With GFN1-xTB (tight binding), we obtain for Bi substituting for Mo (site 2 of 2) in TiMo2S6 in Cm (1 in 6) (remark: doubtful: it relaxed to a cell whose proportions differ from the given one's by over 8%) a density of states within about 0.4 eV of the Fermi level of 0.525 states/eV per atom.
With DFT (PBEsol), we obtain for Zn substituting for Nb in δ′-NbN in P63/mmc (1 in 18) a density of states within about 0.4 eV of the Fermi level of 0.269 states/eV per atom.
With r2SCAN meta-GGA, we obtain for a neutral vacancy on the Hf sublattice (V_Hf) (site 2 of 2) in C₅Cr₂Hf₂Nb in R3m, no. 160 (supercell size: 40 atoms) a density of states within about 0.4 eV of the Fermi level of 0.339 states/eV per atom, a spin polarisation near the Fermi level of 33.08 %, a net spin moment of the cell of 15.12 μB and a largest spin moment on one atom of 2.144 μB.
With HSE06 hybrid DFT, we obtain for neutral Al on the Sc site (Al_Sc) in Al₆ScTi in P4/mmm, no. 123 (supercell size: 32 atoms) a density of states within about 0.4 eV of the Fermi level of 0.341 states/eV per atom.
Calculations on Sb₂TaZr₅ in C2/c, no. 15 with HLE17 yield a density of states within about 0.4 eV of the Fermi level of 0.932 states/eV per atom.
With r2SCAN meta-GGA, we obtain for Al substituting for In in InGa2Sb3 in C2 (1 in 6) a density of states within about 0.4 eV of the Fermi level of 0.343 states/eV per atom.
With DFT (PBEsol), we obtain for a neutral O interstitial in Mg2Rh in Cmcm (36-atom cell) a density of states within about 0.4 eV of the Fermi level of 0.307 states/eV per atom.
Calculations on a neutral vacancy on the Se sublattice (V_Se) (site 1 of 2) in Se₃Y₄Zn in I4/mmm, no. 139 (supercell size: 32 atoms) with vdW-DF yield a density of states within about 0.4 eV of the Fermi level of 0.553 states/eV per atom.
Calculations on a substitutional Hg impurity at the Al site (Hg_Al) in Ag₆AlMg in P4/mmm, no. 123 (site fraction 1/4) with r2SCAN meta-GGA yield a density of states within about 0.4 eV of the Fermi level of 0.274 states/eV per atom.
With DFT-LDA, we obtain for AsGa₃NP in Cm, no. 8 a density of states within about 0.4 eV of the Fermi level of 0.035 states/eV per atom.
Calculations on CrMnSi₂Y in I4̄m2, no. 119 with r2SCAN meta-GGA yield a density of states within about 0.4 eV of the Fermi level of 0.428 states/eV per atom, a spin polarisation near the Fermi level of 6.52 % and a largest spin moment on one atom of 3.479 μB.
Calculations on Y8As4PSe3 in R-3m with HSE12s yield a density of states within about 0.4 eV of the Fermi level of 0.258 states/eV per atom.
With HSE03, we obtain for a neutral vacancy on the Pd sublattice (V_Pd) (10-fold site) in Ca₂Ge₃Pd₆ in P31m, no. 157 (supercell size: 33 atoms) a density of states within about 0.4 eV of the Fermi level of 0.403 states/eV per atom.
Calculations on neutral N on the C site (N_C) in CHf₂N₃Nb₂ in P2/m, no. 10 (supercell size: 32 atoms) with r2SCAN+SOC yield a density of states within about 0.4 eV of the Fermi level of 0.376 states/eV per atom.
With SCAN, we obtain for a substitutional Ge impurity at the Al site (Ge_Al) (next to 8 Al and 4 V) in Al₆TaV in P4/mmm, no. 123 (8.33% Ge-doped) a density of states within about 0.4 eV of the Fermi level of 0.309 states/eV per atom.
Calculations on a substitutional P impurity at the Se site (P_Se) (site 1 of 2) in Pt₂S₂Se₄Ti in P3̄m1, no. 164 (site fraction 1/16) with optB88-vdW yield a density of states within about 0.4 eV of the Fermi level of 0.414 states/eV per atom.
Calculations on ordered LaIn₀.₂Al₀.₈ in P4/mmm, no. 123 with HSE12s yield a density of states within about 0.4 eV of the Fermi level of 0.359 states/eV per atom.
Calculations on a substitutional Ru impurity at the Fe site (Ru_Fe) in FeNb₃Zr₂ in R3̄m, no. 166 (site fraction 1/4) with DFT (PBEsol) yield a density of states within about 0.4 eV of the Fermi level of 0.926 states/eV per atom.
With rev-vdW-DF2, we obtain for a neutral Nb vacancy (site 2 of 7) in TaNb7As2P6 in Cm (32-atom cell) a density of states within about 0.4 eV of the Fermi level of 0.468 states/eV per atom.
Calculations on CuInTe₂ in R3m, no. 160 with rev-vdW-DF2 yield a density of states within about 0.4 eV of the Fermi level of 0.179 states/eV per atom.
With LAK, we obtain for a substitutional Sn impurity at the Bi site (Sn_Bi) in Bi₂Cs₃ in C2/c, no. 15 (25% Sn-doped) a density of states within about 0.4 eV of the Fermi level of 0.830 states/eV per atom.
Calculations on a substitutional vanadium impurity at the Nb site in NbNi₅ in F4̄3m, no. 216 (site fraction 1/4) with HSE06 hybrid DFT yield a density of states within about 0.4 eV of the Fermi level of 0.487 states/eV per atom.
Calculations on MgScZn₃ in P2₁/m, no. 11 with HSE12 yield a density of states within about 0.4 eV of the Fermi level of 0.339 states/eV per atom.
With DFT (PBEsol), we obtain for Mn₄N₃Zn in P6₃/mmc, no. 194 a density of states within about 0.4 eV of the Fermi level of 0.608 states/eV per atom, a spin polarisation near the Fermi level of -20.54 %, a shear modulus (Hill average) of 120.3 GPa, a Young's modulus (Hill average) of 306.2 GPa, an elastic constant C11 of 410.2 GPa and an elastic constant C12 of 146.2 GPa.